Simulation summary

BaCdSbCl (space group P4/nmm, tetragonal)
functional: DFT-r2SCAN
formation enthalpy: -1.52 eV/atom

TaPd (space group P4/nmm, tetragonal)
functional: DFT-r2SCAN
volume per atom: 16.4 Å³ per atom

Bi(CO3)F (space group Pnma)
functional: DFT-HSE06
formation enthalpy: -1.60 eV/atom

Li4Si7O16 (space group Fmm2)
functional: r2SCAN+rVV10
volume per atom: 13.7 Å³ per atom

Sn4OSe3 (space group Pmn21)
functional: DFT-HSE06
computed bandgap energy: 0.50 eV

Li2CdOCl2 (space group Cmc21, orthorhombic)
functional: DFT-r2SCAN
ρ_calc: 3.21 g/cc
E_compound − E_competing phases: 45 meV atom⁻¹
cohesive energy Ec: 3.36 eV/atom

SrCaBeN2 (space group P4/mmm)
functional: DFT-r2SCAN
volume per atom: 15.9 Å³ per atom

LaInMo2O8 (space group P4/nnc)
functional: DFT-r2SCAN
ρ_calc: 4.94 g/cc
E_compound − E_competing phases: 78 meV atom⁻¹
cohesive energy Ec: 5.76 eV/atom

BaCaAs2O7 (space group P21/c)
functional: r2SCAN+rVV10
volume per atom: 16.1 Å³ per atom

BaRe2O8 (space group P-3m1)
functional: DFT-r2SCAN
volume per atom: 18.6 Å³ per atom

LiIr (space group P63/mmc)
functional: DFT-r2SCAN
formation enthalpy: -0.26 eV/atom

Pb2HgO2Cl2 (space group C2/m, monoclinic)
functional: rev-vdW-DF2
ρ_calc: 7.74 g/cc

SeBr2Cl2 (space group I-42m, tetragonal), gap: HSE06, wavelength: 589, thickness: 500
functional: HSE06 (with r2SCAN's spin-orbit coupling added)
computed band gap including spin-orbit coupling: 3.19 eV
computed band gap indirectness with SOC (E_dir − Eg): 0.11 eV

Ba15Be4O12Te7 (space group R-3m, rhombohedral)
functional: r2SCAN with independent particles and HSE06's gap
abs. coeff. (589 nm): 0.00 per μm

magnesium iodate (space group P3, trigonal)
functional: r2SCAN+rVV10
ρ_calc: 4.97 g/cc
E_compound − E_competing phases: 18 meV atom⁻¹
cohesive energy Ec: 3.44 eV/atom

SmTiTaO6 (space group Pna21)
functional: DFT-r2SCAN
volume per atom: 12.0 Å³ per atom

CsIClF (space group P21/m, monoclinic)
functional: DFT-r2SCAN
ρ_calc: 3.40 g/cc
E_compound − E_competing phases: 27 meV atom⁻¹

anti-Ruddlesden–Popper Ba4As2O (space group I4/mmm)
functional: DFT-r2SCAN
volume per atom: 33.0 Å³ per atom

double perovskite Sr2CaTeO6
functional: DFT-r2SCAN
net magnetic moment μ: 0.00 μB/atom

BaCaCu2Si2 (space group P-3m1)
functional: DFT-r2SCAN
volume per atom: 22.5 Å³ per atom

WOI3 (space group Immm)
functional: r2SCAN, of the electrons alone, at long wavelengths
linear birefringence: 1.003
index of refraction: 3.184

CaMgIn6 (space group Fm-3m, cubic)
functional: DFT-PBEsol
volume per atom: 24.4 Å³ per atom

CdGa6Al (space group Pm, monoclinic)
functional: r2SCAN+rVV10
volume per atom: 19.8 Å³ per atom

Na4CuAgSb2 (space group C2/m, monoclinic), temperature: 300, doping: 18
functional: scattering in proportion to the density of states in r2SCAN with spin-orbit coupling
S (ne = 10¹⁸ cm⁻³, T = 300 K, τ⁻¹ ∝ DOS): -319 μV K⁻¹
Seebeck coefficient α (p-type, carrier concentration 10¹⁸/cm³, 300 K, τ(E) ∝ 1/DOS(E)): 354 μV K⁻¹

SrB6O10 (space group Cm)
functional: r2SCAN+rVV10
volume per atom: 14.4 Å³ per atom

NaSc(SO4)2 (space group C2/m, monoclinic)
functional: r2SCAN+rVV10
remark: without LO-TO splitting
ω_max(Γ): 1311 cm-1

KNO3 (space group R3m), gap: G0W0
functional: the Bethe-Salpeter equation (on r2SCAN's bands)
S1 exciton binding energy (BSE): 4.483 eV
energy separation from S1 to the first bright excitonic state: 3316 meV
ΔEST: 414.4 meV

Rb4Cd5O7 (space group C2/c, monoclinic)
functional: DFT-HSE06
computed minimum direct energy gap: 2.02 eV

LuCuO2 (space group R-3m, rhombohedral)
functional: DFT-r2SCAN
electronic part of the relative permittivity (εel): 4.79
frequency of the lowest Γ-point optical mode: 113 cm-1
highest zone-centre vibrational frequency including the LO shift: 722 cm-1

PdPtCuGa (space group P4/nmm)
functional: DFT-PBEsol
volume per atom: 13.7 Å³ per atom

cation-ordered wurtzite Zn3WN4
functional: DFT-r2SCAN
ρ_calc: 7.43 g/cc
E_compound − E_competing phases: -188 meV atom⁻¹
cohesive energy Ec: 4.36 eV/atom

RbTiO2(OH) (space group Ama2, orthorhombic)
functional: G₀W₀@r2SCAN
smallest direct quasiparticle gap from G0W0 on top of r2SCAN: 6.39 eV
energy of the minimum direct gap above Eg in r²SCAN-based G₀W₀: 0.00 eV